Computed values

- Y_Hf + V_O complex at the (010)-plane 180° domain wall in Pca2₁ orthorhombic Hf0.5Zr0.5O2, tetragonal distortion pattern retained, polar layers in registry, alternating cation planes along [001], q = +1, defect pair at fractional coordinates (0, 0, 0) and (-0.25, -0.25, -0.25) of the nonpolar parent, 3-coordinate O site, 53 Å² of wall per pair, wall migration without oxygen leaving its cation tetrahedron: r2SCAN+rVV10 (remark: not checked against measurements) barrier for the same area of wall without the defect 0.141 eV
- V_O at the 180° (100) domain wall in orthorhombic Pca2_1 HfO2, with the tetragonal pattern reversed and the polar layers in register, charge 0, defect at (0.25, 0.75, 0.25) of the non-polar parent's cell, 3-fold O site, one defect per 51 Å² of wall, wall moving with oxygen crossing the cation plane: r2SCAN on r2SCAN+rVV10 geometries (remark: not checked against measurements) barrier for the same area of wall without the defect 0.090 eV
- Al(Hf) substitutional point defect at the 180° domain wall with (110) wall plane in FE orthorhombic Pca2_1 Hf0.5Zr0.5O2, with the tetragonal pattern reversed and the polar layers in register, cations ordered in planes that alternate along c, charge -1, defect at (0.5, 0.5, 0) of the non-polar parent's cell, one defect per 74 Å² of wall, wall moving with oxygen crossing the cation plane: r2SCAN+rVV10 (remark: not checked against measurements; depends on the cell's width) barrier for the same area of wall without the defect 0.245 eV
- La_Hf + V_O complex at the (010)-plane 180° domain wall in Pca2₁ orthorhombic HfO2, Pbca-like wall with tetragonal mode reversed and polar layers in registry, q = +1, defect pair at (0, 0, 0) and (-0.25, -0.25, 0.25) in the nonpolar parent cell, 3-fold coordinated O site, one pair per 53 Å² of wall, wall motion with O passing through the cation plane: r2SCAN+rVV10 (remark: not checked against measurements) barrier for the same area of wall without the defect 0.826 eV
- V_O at the 180° (100) domain wall in orthorhombic Pca2_1 Hf0.5Zr0.5O2, with the tetragonal pattern reversed and the polar layers in register, cations ordered in planes that alternate along c, charge 0, defect at (0.25, 0.75, 0.25) of the non-polar parent's cell, 3-fold O site, one defect per 51 Å² of wall, wall moving with oxygen crossing the cation plane: PBEsol on r2SCAN+rVV10 geometries (remark: not checked against measurements) barrier for the same area of wall without the defect 0.116 eV
- Al_Hf + V_O complex at the (010)-plane 180° domain wall in Pca2₁ orthorhombic HfO2, with the tetragonal pattern reversed and the polar layers in register, which is locally Pbca, charge +1, defect at (0, 0, 0) and (0.25, -0.25, -0.25) of the non-polar parent's cell, 3-fold O site, one defect per 53 Å² of wall, wall moving with oxygen staying in its cation tetrahedron: HSE06 on r2SCAN+rVV10 geometries (remark: not checked against measurements) barrier for the same area of wall without the defect 1.934 eV
- Ga dopant on the Zn sublattice at the (21-30)-plane 180° domain wall in wurtzite ZnO, IDB* structure, kink-kink separation 2.5 cells, kink-mediated wall motion using the existing kinks, defect charge state q = +1, areal density 1/(89 Å²) on the wall: r2SCAN on r2SCAN+rVV10 geometries (remark: not checked against measurements) barrier for the same area of wall without the defect 0.486 eV
- Y_Hf + V_O complex at the (010)-plane 180° domain wall in Pca2₁ orthorhombic HfO2, Pbca-like wall with tetragonal mode reversed and polar layers in registry, q = +1, defect pair at (0, 0, 0) and (0.25, -0.25, 0.25) in the nonpolar parent cell, 3-fold coordinated O site, one pair per 53 Å² of wall, wall motion with O passing through the cation plane: PBEsol on r2SCAN+rVV10 geometries (remark: not checked against measurements) barrier for the same area of wall without the defect 0.806 eV
- F(O) substitutional point defect at the 180° domain wall with (010) wall plane in FE orthorhombic Pca2_1 HfO2, tetragonal order reversed and polar layers in registry across the DW (local Pbca structure), defect charge +1, site (0.25, 0.25, 0.25) of the nonpolar reference cell, O site coordination 4, 1 defect/53 Å² of DW, DW propagation by O displacement across the cation plane: r2SCAN on r2SCAN+rVV10 geometries (remark: not checked against measurements) barrier for the same area of wall without the defect 0.856 eV
- V_N at a (21-30) 180° domain wall in wurtzite AlN, IDB*, 1 kink/2½ cells, kinks shift with the DW step, ε_biaxial = +2% ⊥ polar axis, q = +1, 1 defect/82 Å² of DW: PBEsol on r2SCAN+rVV10 geometries (remark: not checked against measurements) barrier for the same area of wall without the defect 0.752 eV